First-principles data

Q: What does DFT (r2SCAN) give for Sc2ZrNi2CuSn3 (Imm2)?
A: The formation energy per atom is -0.7 eV atom⁻¹.

Q: What does DFT (r2SCAN) give for TiW4C5 (P6_3/mmc)?
A: The mean atomic volume is 10 A^3/atom.

Task: estimate the DFT (r2SCAN) result for CoScO3 (Ibca).
Answer: bulk modulus B 179 GPa

Task: estimate the DFT (r2SCAN) result for Zr2MoAl3 (R-3m).
Answer: formation energy per atom -0.5 eV atom⁻¹

Task: estimate the DFT (r2SCAN) result for RbBaB3O6 (P6_322).
Answer: mean atomic volume 14 A^3/atom

Task: estimate the r2SCAN+rVV10 result for PdAlTe2 (R-3m).
Answer: theoretical density 6.63 g cm⁻³, E_hull (compound itself excluded from the hull) 168 meV/atom, cohesive energy (E_coh) 3.67 eV atom⁻¹ and D(EF) 0.46 per eV per atom

Q: What does DFT (r2SCAN) give for Sr2TiSnN4 (I-4)?
A: The formation energy per atom is -1.0 eV atom⁻¹.

Q: What does DFT (r2SCAN) give for MoGa3Al (R-3m)?
A: The shear modulus is 68 GPa and the elastic modulus is 166 GPa.

Q: What does DFT (r2SCAN) give for HfRu3C (Pm-3m)?
A: The average surface energy γ_avg of the Wulff particle is 2.80 J/m^2, the fractional area of the dominant set of symmetry-equivalent faces on the Wulff polyhedron is 29 %, the degree of flatness of the equilibrium particle shape is 1, the Wulff shape elongation is 1, the Wadell sphericity of the Wulff polyhedron is 0.97 and the energy of formation for a particle 5 nanometres in size is -0.109 eV atom⁻¹.

Q: What does DFT (r2SCAN) give for BaPt3O4 (Pm-3n)?
A: The theoretical density is 12.20 g cm⁻³, the E_hull (compound itself excluded from the hull) is 172 meV/atom, the cohesive energy (E_coh) is 4.88 eV atom⁻¹ and the D(EF) is 0.15 per eV per atom.

Q: What does DFT (r2SCAN) give for V12Re3Ru (Pm-3m)?
A: The theoretical density is 9.88 g cm⁻³, the E_hull (compound itself excluded from the hull) is 2 meV/atom, the cohesive energy (E_coh) is 5.63 eV atom⁻¹ and the D(EF) is 0.80 per eV per atom.

Task: estimate the DFT (r2SCAN) result for Ti2Ir2PtZn (C2/m).
Answer: theoretical density 14.03 g cm⁻³, E_hull (compound itself excluded from the hull) 16 meV/atom, cohesive energy (E_coh) 6.00 eV atom⁻¹ and D(EF) 0.28 per eV per atom

Q: What does r2SCAN+rVV10 give for WSiO5 (I4/m)?
A: The bulk modulus B is 76 GPa.

Task: estimate the hybrid DFT (HSE06) result for SbCNS3F6 (P-1).
Answer: calculated VBM–CBM gap 1.1 eV

Task: estimate the optB86b-vdW result for Nb2SiSe4Cl3 (R3).
Answer: formation energy per atom -1.0 eV atom⁻¹

Q: What does DFT (r2SCAN) give for AlMoO4 (C2/m)?
A: The bulk modulus B is 257 GPa.

Q: What does DFT (r2SCAN) give for Nd6O7Se2 (P-3m1)?
A: The mean atomic volume is 18 A^3/atom.

Q: What does DFT (r2SCAN) give for CsCuHfTe3 (Cmcm)?
A: The mean atomic volume is 33 A^3/atom.

Q: What does DFT (r2SCAN) give for Ti9Si5Te2 (P2_1/c)?
A: The formation energy per atom is -0.8 eV atom⁻¹.

Task: estimate the DFT (r2SCAN) result for a neutral missing Cu atom (V(Cu)) in Cu2WTe2Se2 (Fmm2) (Cu-rich conditions).
Answer: formation enthalpy 1.0 eV

Q: What does DFT (r2SCAN) give for Zr4AlC2 (P6_3/mmc)?
A: The theoretical density is 5.68 g cm⁻³, the E_hull (compound itself excluded from the hull) is 64 meV/atom, the cohesive energy (E_coh) is 6.67 eV atom⁻¹ and the D(EF) is 0.35 per eV per atom.

Q: What does hybrid DFT (HSE06) give for NaF2 (Pnnm)?
A: The calculated VBM–CBM gap is 4.4 eV.

Q: What does r2SCAN+U give for Ga2Mo3O12 (001) (P2_1/c) (on: anion)?
A: The adsorption energy of atomic hydrogen on a surface anion is 0.22 eV.

Task: estimate the DFT (r2SCAN) result for Cr8Ni3Al (C2/m).
Answer: shear modulus 92 GPa and elastic modulus 223 GPa